Simulation summary

formula; symmetry; case; theory; remark; E_f [eV]
Ca2Pt7CuP3; I-4m2; neutral Pt vacancy (site 2 of 4), 26-atom cell, from the pure elements; r²SCAN; -; 1.77
Pd₁₂Zr₃Mg; P4/mmm; v_Pd (q = 0) (site 2 of 5), pure-element reservoirs, 32-atom supercell; r2SCAN-L; doubtful: it includes the strain energy of another functional's geometry; 2.04
Ti6NO2; P-31m; neutral O interstitial, 27-atom cell, from the pure elements; r²SCAN; -; -4.98
ZrHf₄STe₉; -; v_Te (q = 0) (site 4 of 9) in a sheet, pure-element reservoirs, 30-atom supercell; HSE06; doubtful: it includes the strain energy of another functional's geometry; 2.85